1. La5S8I15 (P1): r²SCAN magnetic moment 0.00 μB per atom
2. Cd4SnBi4 (I-4): r²SCAN calculated band gap 0.10 eV